DFT results

compound, space group, case, functional, remark, result
ordered Hf0.5Ti0.5O2, "Pmmm, No. 47", -, DFT (PBE), -, harmonic mean of the directional hole effective masses 2.337 m_e
Sr2AlTaO6, "P4/mmm, No. 123", -, DFT (PBEsol), doubtful, harmonic mean of the directional hole effective masses 1.226 m_e
MgHfTiO5, "Amm2, No. 38", -3.6% [001] uniaxial strain, DFT (PBEsol), -, "harmonic mean of the directional hole effective masses 3.229 m_e; strain energy 10.22 meV/atom; σ (uniaxial, tension positive) -7.070 GPa"
Zr3SiO8, "Immm, No. 71", in the Sn3SiO8 lattice, DFT (PBEsol), -, harmonic mean of the directional hole effective masses 1.673 m_e
Hf2SnS6, -, atomically thin sheet, DFT (PBEsol), -, harmonic mean of the directional hole effective masses 0.393 m_e
Sr3ReH7, P63/mmc, -, RPBE, -, harmonic mean of the directional hole effective masses 2.268 m_e
HfZrSnSe6, "P3m1, No. 156", -, LAK, -, harmonic mean of the directional hole effective masses 0.327 m_e
Ruddlesden-Popper Sr2TiO4, I4/mmm, -, LAK, -, harmonic mean of the directional hole effective masses 1.531 m_e
InSc2BN4, "I-4m2, No. 119", -, DFT (PBE), -, harmonic mean of the directional hole effective masses 0.518 m_e
Cd3BeZnSeTe4, C222, -, rSCAN, -, harmonic mean of the directional hole effective masses 0.254 m_e
Na2TaNbO6, P4/mmm, -, DFT (PBEsol), doubtful, harmonic mean of the directional hole effective masses 1.645 m_e
Ta2O5, "Cmmm, No. 65", -1.6% (001) biaxial strain, DFT (PBEsol), -, harmonic mean of the directional hole effective masses 2.012 m_e
ZrSn3S8, -, atomically thin sheet, DFT (PBEsol), -, harmonic mean of the directional hole effective masses 0.365 m_e
RbAu3Se2, "P-3m1, No. 164", "(0001) biaxial strain, ε_∥ = +3.6%, ε_⊥ = 0", LDA+SOC, -, harmonic mean of the directional hole effective masses 0.478 m_e
ordered Sn0.75Ge0.75Si1.5N4, "P1, No. 1", -0.75% (010) biaxial strain, r2SCAN meta-GGA, doubtful, harmonic mean of the directional hole effective masses 1.659 m_e
β-Si3N4, -, -1% (10-10) biaxial strain, DFT (PBEsol), -, harmonic mean of the directional hole effective masses 1.019 m_e; strain energy 3.226 meV/atom; mean in-plane normal stress in the tension-positive convention -4.843 GPa